First-principles data

The (21-30) surface of Hf2Sn (space group P63/mmc) was studied in r2SCAN, where its vacuum work function equals 3.98 eV.
Within r2SCAN+rVV10, the (110) surface of Zr4AuIn3 (space group P4/mmm) is found to have a vacuum work function of 3.97 eV.
Within r2SCAN, the (012) surface of YTaN2 (space group Pnma) is found to have a vacuum work function of 2.77 eV.
Within r2SCAN, the (112) surface of Ta5W4 (space group I4/mmm) is found to have a vacuum work function of 4.55 eV.
The (001) surface of RuIr3O8 (space group Immm) was studied in r2SCAN, where its vacuum work function equals 5.97 eV.
Within r2SCAN, the (111) surface of cubic Laves phase HfW2 is found to have a vacuum work function of 3.08 eV.
The (213) surface of Li2HgBi (space group I4/mmm) was studied in r2SCAN+rVV10, where its vacuum work function equals 4.06 eV.
The (010) surface of Cs2Rb2O (space group Pbam) was studied in r2SCAN+rVV10, where its vacuum work function equals 2.13 eV.
The (150) surface of Sc2ZnN (space group Cmcm) was studied in r2SCAN, where its vacuum work function equals 3.13 eV.
The (011) surface of Ca2LaZn (space group Cmcm) was studied in r2SCAN+rVV10, where its vacuum work function equals 2.80 eV.
The (001) surface of ScZr2N3 (space group I4/mmm) was studied in r2SCAN, where its vacuum work function equals 1.86 eV.
Within r2SCAN+rVV10, the (010) surface of KBa2O (space group Cmme) is found to have a vacuum work function of 2.12 eV.
Within r2SCAN, the (107) surface of Zr2Zn (space group I4/mmm) is found to have a vacuum work function of 3.73 eV.
Within r2SCAN, the (321) surface of Nb6AlSb (space group Pm-3) is found to have a vacuum work function of 3.84 eV.
The (211) surface of Fe8C (space group I4/mmm) was studied in r2SCAN, where its vacuum work function equals 4.02 eV.
Within r2SCAN, the (001) surface of Nb2Co (space group I4/mcm) (spin polarization neglected) is found to have a vacuum work function of 4.20 eV.